Calculated properties

amorphous In-Ga-Zn oxide (In:Ga:Zn = 1:4:1), Ga atom (bonded to 5 O; 2.99 Å from the defect) at an O vacancy holding one H (charge -1; as H on metal; the missing O was bonded to 3 Ga and 1 Zn; nearest metals Ga at 1.5 Å, Ga at 1.8 Å, Zn at 2.2 Å, Ga at 2.4 Å and Zn at 3.4 Å) by LAK on r2SCAN geometries (remark: such values missed their lab check; a learned potential made the glass; it may ionize in a larger cell; metals trap two of the electrons, and in HSE06 such forms are almost never as stable as charge +1) → ⁷¹Ga NMR quadrupolar coupling parameter C_Q 14.0 MHz
amorphous In-Ga mixed oxide with a molar In-to-Ga ratio of 2:1, Ga atom (bonded to 4 O at 1.84 to 1.87 Å), non-defective cell, melt-quench realization 8 by DFT (r2SCAN) (remark: such values missed their lab check; a learned potential made the glass) → ⁷¹Ga NMR quadrupolar coupling parameter C_Q -2.6 MHz, EFG asymmetry parameter η 0.58
amorphous Ga-Zn oxide (Ga:Zn = 1:1), Ga atom (bonded to 4 O; 2.62 Å from the defect) at interstitial H (charge -1; as a hydroxyl; nearest metals Zn at 2.4 Å, Zn at 2.5 Å, Ga at 2.6 Å, Ga at 2.7 Å and Zn at 2.7 Å) by HSE06 on r2SCAN geometries (remark: such values missed their lab check; a learned potential made the glass; metals trap two of the electrons; includes a lasting rearrangement of the glass; the sign means little, as η is near 1) → ⁷¹Ga NMR quadrupolar coupling parameter C_Q -6.5 MHz
InGaZnO₄ with an amorphous structure, Ga atom (bonded to 4 O; 3.34 Å from the defect) at interstitial H (charge -1; as H on metal; nearest metals Ga at 1.7 Å, Zn at 1.7 Å, Zn at 2.7 Å, Ga at 3.3 Å and Ga at 3.3 Å) by DFT (r2SCAN) (remark: such values missed their lab check; a learned potential made the glass; usually not the lowest form at this charge; includes a lasting rearrangement of the glass) → ⁷¹Ga NMR quadrupolar coupling parameter C_Q -12.4 MHz, EFG asymmetry parameter η 0.63